With LAK ΔSCF on r2SCAN geometries, we obtain for an O atom (neighbours In at 2.00 Å (which has 4 O), In at 2.13 Å (6 O), In at 2.14 Å (6 O); 2.74 Å from the defect) at an O vacancy (charge +2; the missing O was bonded to 4 In; nearest metals In at 2.3 Å, In at 2.5 Å, In at 2.5 Å, In at 2.7 Å and In at 3.7 Å) in non-crystalline In₂O₃ (remark: not checked against measurements; a learned potential made the glass; without the cell's charged background, about 0.2 eV higher per unit of positive charge) an E_B(O 1s) − ⟨E_B(O 1s, defect-free film)⟩ of 0.29 eV. With HSE06 ΔSCF on r2SCAN geometries, we obtain for an O atom (of a hydroxyl; neighbours In at 2.20 Å (which has 6 O), In at 2.20 Å (7 O), In at 2.48 Å (6 O); H at 0.989 Å; 0.99 Å from the defect) at interstitial H (charge +1; as a hydroxyl; nearest metals In at 2.5 Å, In at 2.6 Å, Ga at 2.6 Å, In at 3.0 Å and In at 3.3 Å) in amorphous In-Ga oxide (In:Ga = 2:1) (remark: a learned potential made the glass; without the cell's charged background, about 0.2 eV higher per unit of positive charge) an E_B(O 1s) − ⟨E_B(O 1s, defect-free film)⟩ of 1.33 eV. With r2SCAN ΔSCF on r2SCAN+rVV10 geometries, we obtain for an O atom (in C9H21O3Ti; bonded to C and Ti) of the adsorbed product of the step Ti(OiPr)4 → Ti(OiPr)3* + OiPr* on TiO₂(101) (anatase, clean surface) (at a coverage of 0.86/nm²) (remark: not checked against measurements; the product may have lower forms) an O 1s binding energy shift referenced to the O bonded to C and Ti in gas-phase TTIP of 0.92 eV, an initial-state part of the O 1s shift (relative to O bonded to C and Ti in gaseous Ti(OiPr)4) of 2.16 eV and a final-state (screening) part of the O 1s shift (relative to O bonded to C and Ti in gaseous Ti(OiPr)4) of -1.24 eV. Calculations on an O atom (neighbours Ga at 1.84 Å (which has 4 O), Zn at 2.00 Å (4 O), In at 2.07 Å (6 O)) in amorphous indium gallium zinc oxide with an atomic ratio of In:Ga:Zn = 1:2:1 (defect-free, melt-quenched sample 6) with r2SCAN ΔSCF (remark: not checked against measurements; a learned potential made the glass) yield an E_B(O 1s) − ⟨E_B(O 1s, defect-free film)⟩ of -0.22 eV. With HSE06 ΔSCF, we obtain for an O atom (bonded to 2 Si at 1.63 to 1.65 Å with an angle of 168°; 5.4 Å from the defect's centre; 0.5 Å into the amorphous Si4O5N2 from the interface) at an N vacancy (charge -1; 1.6 Å into the amorphous Si4O5N2 from the interface) in a stack of Si₄O₅N₂ on (001)-oriented Si (remark: atoms' shifts narrowly missed their lab check; one small model of the interface) an O 1s BE shift (reference: mean peak position inside the amorphous Si₄O₅N₂, defect absent) of -1.18 eV. Calculations on a nitrogen substitutional on carbon neighboring an oxygen substitutional on carbon (N_C–O_C) in 4H-CSi (4H polytype, charge -1, on the C site with 4 Si at 1.89 Å and the C site with 4 Si at 1.88 to 1.90 Å, atom: O with 2 Si at 1.64 to 1.66 Å, part of the defect) with PBEsol ΔSCF on r2SCAN geometries (remark: such values missed their lab check) yield an O 1s core-level binding energy shift relative to substitutional O on the C site in charge state +2 of -3.47 eV. Calculations on an O atom (bonded to 2 Si at 1.71 to 1.72 Å and 1 Hf at 2.32 Å; 6.2 Å from the defect's centre; 1.4 Å into the amorphous SiO2 from the interface) at interstitial H (charge +1; 1.3 Å into the amorphous HfO2 from the interface) in a stack of all-amorphous HfO₂-on-SiO₂ stack with HSE06 ΔSCF (remark: atoms' shifts narrowly missed their lab check; one small model of the interface; includes a wider rearrangement of the stack; includes this model's interface dipole) yield an O 1s BE shift (reference: mean peak position inside the amorphous HfO₂, defect absent) of 2.46 eV. With r2SCAN ΔSCF on r2SCAN+rVV10 geometries, we obtain for an O atom (bonded to O and Si of the surface) of reacted atomic O (turned into HO2 (with OH from the slab, on Si)) on α-quartz SiO2(10-10) with 7.6 vicinal silanols per nm² (coverage 0.76 per nm²) (remark: not checked against measurements; other products may be lower; less sure, as electrons probably drifted into a level that the hole pulls down) a shift in O 1s core ionisation energy relative to oxygen attached to 2 H in H₂O gas of -0.53 eV and a final-state effect on the O 1s core-electron binding energy shift from O bonded to 2 H in gaseous H₂O of -2.51 eV. With PBEsol ΔSCF on r2SCAN geometries, we obtain for a missing scandium atom neighboring a hydrogen interstitial defect (v_Sc–Hᵢ) in cubic O₃Sc₂ (charge 0, on the Sc site with 6 O at 2.08 to 2.16 Å, atom: O with 1 H at 0.98 Å and 3 Sc at 2.15 to 2.24 Å, 1.0 Å from the defect) (remark: such values missed their lab check) an O 1s binding energy shift with respect to the pristine bulk of 1.39 eV. With r2SCAN ΔSCF on HSE06 geometries, we obtain for an O atom (bonded to 2 Si at 1.61 to 1.62 Å with an angle of 142°; 4.8 Å from the defect's centre; 1.1 Å into the amorphous SiO2 from the Si0.75Ge0.25/SiO2 interface at the channel's upper face) at a Si vacancy with added 3 H (charge +1; 2.9 Å into the Si0.75Ge0.25 from the Si0.75Ge0.25/SiO2 interface at the channel's upper face) in a stack of HfO₂/SiO₂/Si₀.₇₅Ge₀.₂₅(001) (channel strained to Si) (remark: atoms' shifts narrowly missed their lab check; one small model of the interface; the alloy is an ordered stand-in) an E_B(O 1s) − mean E_B(O 1s, interior of defect-free a-SiO₂ on the upper channel face) of -0.48 eV. Calculations on the O atom (of those within 4 Å) whose 1s level changes most at interstitial H (charge -1) in amorphous Ga-Zn mixed oxide with a molar Ga-to-Zn ratio of 1:5 with r2SCAN ΔSCF (remark: not checked against measurements; a learned potential made the glass; without the cell's charged background, about 0.2 eV higher per unit of positive charge; some sites include a lasting rearrangement of the glass; most sites probably have a lower form) yield an O 1s ⟨ΔE_b⟩ over 27 sites (zero at the mean O binding energy of the film without defects) of -0.32 eV, an O 1s core-level shift (CLS) from the mean O 1s BE of the defect-free film, minimum across 27 sites of -1.03 eV, a highest O 1s core-level shift among 27 sites, relative to the mean O 1s binding energy of the defect-free film of 0.73 eV, a site-averaged oxygen 1s core-electron binding energy shift (ΔCEBE) for the 7 sites bonded to 1 gallium and 3 zinc atoms, relative to the oxygen mean in the defect-free film of 0.12 eV, an O 1s BE shift vs. the defect-free film's O mean (average of the 6 sites with 3 Zn as bonded neighbors) of -0.78 eV and an O 1s BE shift vs. the defect-free film's O mean (average of the 9 sites with 4 Zn as bonded neighbors) of -0.46 eV. Calculations on an O atom (bonded to 2 Al at 1.68 to 1.70 Å with an angle of 164°; 3.0 Å from the defect's centre; 4.8 Å into the amorphous Al2O3 from the interface) at an O vacancy with added 2 H (charge 0; 2.2 Å into the amorphous Al2O3 from the interface) in a stack of all-amorphous Al₂O₃-on-SiO₂ stack with PBEsol ΔSCF on HSE06 geometries (remark: atoms' shifts narrowly missed their lab check; one small model of the interface) yield an O 1s BE shift (reference: mean peak position inside the amorphous Al₂O₃, defect absent) of -1.20 eV, an O 1s initial-state shift with respect to the average binding energy in the interior of the amorphous Al₂O₃ without the defect of -1.12 eV and an O 1s CLS, screening part (ref. mean line inside defect-free a-Al₂O₃) of -0.08 eV. Calculations on an O atom (in C3H7O; bonded to C, and to Hf of the surface; accepting an H bond from O) of reacted iPrOH (split into C3H7O (on Hf) and H (on O)) on bare (001) surface of monoclinic HfO₂ (at a coverage of 0.95/nm²) with r2SCAN ΔSCF on r2SCAN+rVV10 geometries (remark: not checked against measurements; the surface is metastable, as it has a lower form; other products may be lower) yield an O 1s CLS relative to the O bonded to H and C in gas-phase isopropanol (iPrOH) of -1.85 eV, an initial-state part of the O 1s shift (relative to O bonded to H and C in gaseous iPrOH) of 0.73 eV and a final-state (screening) part of the O 1s shift (relative to O bonded to H and C in gaseous iPrOH) of -2.58 eV. Calculations on an O atom (bonded to 2 Si at 1.61 to 1.62 Å with an angle of 130°; 3.0 Å from the defect's centre; 1.8 Å into the amorphous Si2N2O from the interface) at a Si dangling bond (backed by three Si) with added F (charge 0; 0.3 Å into the Si from the interface) in a stack of Si2N2O on Si(001) with PBEsol ΔSCF on HSE06 geometries (remark: atoms' shifts narrowly missed their lab check; one small model of the interface) yield a ΔE_B(O 1s) relative to the same atom in the defect-free system of -0.10 eV, an initial-state term of ΔE_B(O 1s) relative to the same atom in the defect-free model of -0.19 eV and a contribution of final-state screening to the oxygen 1s XPS shift compared with the same atom without the defect of 0.09 eV. Calculations on an O atom (neighbours Zn at 1.88 Å (which has 4 O), Zn at 1.94 Å (4 O), Zn at 1.97 Å (4 O), Zn at 1.99 Å (4 O)) in amorphous In-Zn oxide (In:Zn = 1:3) (defect-free, quenched sample 6) with r2SCAN ΔSCF (remark: not checked against measurements; a learned potential made the glass) yield an E_B(O 1s) − ⟨E_B(O 1s, defect-free film)⟩ of 0.39 eV. With PBEsol ΔSCF on r2SCAN geometries, we obtain for an O atom (bonded to 3 Hf at 2.08 to 2.16 Å and 1 Ti at 2.23 Å; 2.9 Å from the defect's centre; 2.2 Å into the monoclinic HfO2(010) from the electrode's outer plane) at an O vacancy (2.2 Å into the monoclinic HfO2(010) from the electrode's outer plane) in a stack of monoclinic HfO2(010) between TiN(001) electrodes (remark: atoms' shifts narrowly missed their lab check; one small model of the interface; the stack has a lower, rebuilt form; the shift's zero is unsure by a few tenths of an eV) an O 1s BE shift (zero at the mean line of defect-free monoclinic HfO₂(010), 3–5.5 Å from the metal) of 0.29 eV, an O 1s initial-state BE shift relative to the average for atoms between 3 and 5.5 Å from the metal in pristine monoclinic HfO₂(010) of 0.57 eV and a final-state (screening) component of the O 1s binding-energy shift with respect to the mean peak position 3–5.5 Å from the metal in monoclinic HfO₂(010) without the defect of -0.28 eV. With HSE06 ΔSCF on r2SCAN+rVV10 geometries, we obtain for an O atom (in AlHO; bonded to H and Al) of the adsorbed product of the step (O)2AlCl* + H2O → (O)2Al(OH)* + HCl (earlier: AlCl3 monomer binds at O-H and loses Cl as HCl, then the grafted group loses Cl as HCl to another O-H) on hydroxylated α-Al₂O₃(0001) surface with 15.3 bridging OH groups per nm² (at a coverage of 0.73/nm²) (remark: not checked against measurements; the product may have lower forms) a shift in O 1s core ionisation energy relative to oxygen attached to 2 H in H₂O gas of -4.48 eV. Calculations on a titanium substitutional on zirconium neighboring interstitial oxygen (Ti_Zr–Oᵢ) in monoclinic O₂Zr (charge 0, atom: O with 1 O at 1.48 Å and 3 Zr at 2.12 to 2.71 Å, part of the defect) with r2SCAN ΔSCF (remark: such values missed their lab check) yield a ΔE_B(O 1s) relative to the perfect-crystal O site average of 1.99 eV, an O 1s initial-state CLS vs. site-averaged O in the defect-free host of 1.88 eV and a screening contribution to the O 1s binding-energy shift vs. the oxygen site average in the pristine crystal of 0.11 eV. Calculations on an O atom (bonded to 2 Si at 1.60 to 1.70 Å with an angle of 132°; 3.4 Å from the defect's centre; 1.7 Å into the Si0.5Ge0.5 from the interface) at interstitial H (charge -1; 3.3 Å into the Si0.5Ge0.5 from the interface) in a stack of SiO₂/strained-Si₀.₅Ge₀.₅(001) (in-plane lattice constant of Si) with r2SCAN ΔSCF on HSE06 geometries (remark: atoms' shifts narrowly missed their lab check; one small model of the interface; the alloy is an ordered stand-in) yield a ΔE_B(O 1s) relative to the same atom in the defect-free system of -1.07 eV. With HSE06 ΔSCF, we obtain for an O atom (bonded to 1 Si at 1.53 Å; 0.0 Å from the defect's centre; 5.4 Å into the amorphous SiO2 from the interface) at an O dangling bond (backed by one Si) (charge -1; 5.4 Å into the amorphous SiO2 from the interface) in a stack of SiO₂/Si(001) interface at a compressive biaxial strain of 1.5% (remark: atoms' shifts narrowly missed their lab check; one small model of the interface) a ΔE_B(O 1s) relative to the same atom in the defect-free system of -5.33 eV. With PBEsol ΔSCF on HSE06 geometries, we obtain for an O atom (bonded to 2 Al at 1.69 to 1.70 Å with an angle of 137°; 3.1 Å from the defect's centre; 1.4 Å into the amorphous Al2O3 from the interface) at an O vacancy (charge 0; 1.0 Å into the amorphous Al2O3 from the interface) in a stack of Al₂O₃/In₀.₅Ga₀.₅As(001) stack (As-terminated substrate) (remark: atoms' shifts narrowly missed their lab check; one small model of the interface; the alloy is an ordered stand-in; includes a wider rearrangement of the stack) an O 1s BE shift (reference: mean peak position inside the amorphous Al₂O₃, defect absent) of -2.00 eV, an O 1s initial-state shift with respect to the average binding energy in the interior of the amorphous Al₂O₃ without the defect of -1.52 eV and an O 1s CLS, screening part (ref. mean line inside defect-free a-Al₂O₃) of -0.48 eV. Calculations on an O atom (neighbours In at 2.06 Å (which has 5 O), Zn at 2.07 Å (5 O), In at 2.19 Å (6 O), In at 2.55 Å (6 O)) in amorphous InGaZnO₄ cooled from the melt at 3 K/ps (defect-free, melt-quenched sample 6) with r2SCAN ΔSCF (remark: not checked against measurements; a learned potential made the glass) yield an E_B(O 1s) − ⟨E_B(O 1s, defect-free film)⟩ of -0.68 eV. With HSE06 ΔSCF on r2SCAN geometries, we obtain for an O atom (neighbours Ga at 2.00 Å (which has 5 O), In at 2.09 Å (5 O), In at 2.13 Å (6 O)) in amorphous In-Ga mixed oxide with a molar In-to-Ga ratio of 1:1 (defect-free, melt-quenched sample 7) (remark: not checked against measurements; a learned potential made the glass) an E_B(O 1s) − ⟨E_B(O 1s, defect-free film)⟩ of -0.46 eV. With PBEsol ΔSCF on r2SCAN geometries, we obtain for a strontium substitutional on lanthanum neighboring a hydrogen interstitial defect (Sr_La–Hᵢ) in A-type La₂O₃ (charge 0, atom: O with 1 H at 0.98 Å, 5 La at 2.72 to 2.95 Å and 1 Sr at 2.97 Å, 1.0 Å from the defect) (remark: such values missed their lab check) an O 1s BE shift referenced to the same crystallographic site in the pristine host of 2.55 eV and a ΔE_B(O 1s) relative to the perfect-crystal O site average of 2.29 eV. Calculations on an O atom (bonded to 1 Al at 1.80 Å and 2 Hf at 2.08 to 2.24 Å; 2.4 Å from the defect's centre; 0.8 Å into the amorphous HfO2 from the interface) at interstitial H (charge -1; 0.2 Å into the amorphous HfO2 from the interface) in a stack of all-amorphous HfO₂-on-Al₂O₃ stack with HSE06 ΔSCF (remark: atoms' shifts narrowly missed their lab check; one small model of the interface; includes a wider rearrangement of the stack) yield a ΔE_B(O 1s) relative to the same atom in the defect-free system of -0.18 eV. Calculations on an O atom (of a hydroxyl; neighbours Ga at 1.90 Å (which has 4 O), In at 2.24 Å (6 O), In at 2.57 Å (4 O); H at 0.989 Å; 0.99 Å from the defect) at interstitial H (charge -1; as a hydroxyl; nearest metals Ga at 2.4 Å, Ga at 2.8 Å, Zn at 2.8 Å, In at 2.9 Å and In at 3.1 Å) in amorphous indium gallium zinc oxide with an atomic ratio of In:Ga:Zn = 2:3:1 with LAK ΔSCF on r2SCAN geometries (remark: a learned potential made the glass; it may ionize in a larger cell; metals trap two of the electrons, and in HSE06 such forms are almost never as stable as charge +1; includes a lasting rearrangement of the glass; without the cell's charged background, about 0.2 eV higher per unit of positive charge) yield an E_B(O 1s) − ⟨E_B(O 1s, defect-free film)⟩ of 1.67 eV. With LAK ΔSCF on r2SCAN geometries, we obtain for an O atom (neighbours In at 2.02 Å (which has 4 O), In at 2.08 Å (5 O), In at 2.32 Å (6 O), In at 2.44 Å (6 O); 2.48 Å from the defect) at an O vacancy (charge +2; the missing O was bonded to 3 In; nearest metals In at 2.3 Å, In at 2.3 Å, In at 2.4 Å, Zn at 3.1 Å and In at 3.6 Å) in amorphous In-Zn mixed oxide with a molar In-to-Zn ratio of 2:1 (remark: not checked against measurements; a learned potential made the glass; without the cell's charged background, about 0.2 eV higher per unit of positive charge) an E_B(O 1s) − ⟨E_B(O 1s, defect-free film)⟩ of 0.78 eV. With HSE06 ΔSCF, we obtain for an O atom (bonded to 3 Al at 1.71 to 1.88 Å; 5.2 Å into the amorphous Al2O3 from the interface) in a stack of Al₂O₃/GaSb(001) stack (Ga-terminated substrate) (remark: atoms' shifts narrowly missed their lab check; one small model of the interface) a core-level shift (CLS) of O 1s from its mean binding energy at interior sites of the amorphous Al₂O₃ of -0.64 eV. Calculations on an O atom (bonded to 1 Zn at 1.88 Å, 1 Ga at 1.92 Å and 1 In at 2.05 Å; 1.7 Å from the defect's centre; 5.9 Å into the amorphous In3GaZn2O8 from the interface) at an O vacancy (charge +2; 6.8 Å into the amorphous In3GaZn2O8 from the interface) in a stack of amorphous Al2O3 on amorphous In3GaZn2O8 with PBEsol ΔSCF on HSE06 geometries (remark: atoms' shifts narrowly missed their lab check; one small model of the interface; includes a wider rearrangement of the stack; an unsure alignment) yield an O 1s BE shift (reference: mean peak position inside the amorphous In₃GaZn₂O₈, defect absent) of 0.18 eV, an O 1s initial-state shift with respect to the average binding energy in the interior of the amorphous In₃GaZn₂O₈ without the defect of 0.11 eV and an O 1s CLS, screening part (ref. mean line inside defect-free a-In₃GaZn₂O₈) of 0.07 eV. Calculations on an O atom (bonded to C and Ti, and to Si of the surface; one of 2 alike) of intact adsorbed Ti(OiPr)4 on bare (0001) β-Si₃N₄ (at a coverage of 0.67/nm²) with PBEsol ΔSCF on r2SCAN+rVV10 geometries (remark: not checked against measurements; the surface is metastable, as it has a lower form) yield an O 1s binding energy shift referenced to the O bonded to C and Ti in gas-phase TTIP of 1.99 eV. Calculations on an O atom (in C13H17HfO; bonded to C and Hf, and to Mo of the surface) of reacted Hf(MeCp)2Me(OMe) (split into C13H17HfO (on Mo and O) and CH3 (on Mo)) on Mo(110) with half a monolayer of O adsorbed at three-fold hollows in a (2×1) pattern (at a coverage of 0.55/nm²) with PBEsol ΔSCF on r2SCAN+rVV10 geometries (remark: not checked against measurements; other products may be lower) yield a core-level O 1s binding-energy shift (relative to O bonded to C and Hf in gaseous Hf(MeCp)2Me(OMe), after adding the adsorbate-free surface's work function) of 0.18 eV. With r2SCAN ΔSCF, we obtain for an O atom (neighbours Ga at 1.85 Å (which has 4 O), In at 2.16 Å (5 O), In at 2.24 Å (3 O); 3.08 Å from the defect) at an O vacancy (charge 0; the missing O was bonded to 3 In; nearest metals In at 1.6 Å, In at 2.2 Å, In at 2.6 Å, In at 2.8 Å and Ga at 3.0 Å) in amorphous In-Ga mixed oxide with a molar In-to-Ga ratio of 3:1 (remark: not checked against measurements; a learned potential made the glass) an E_B(O 1s) − ⟨E_B(O 1s, defect-free film)⟩ of 0.19 eV.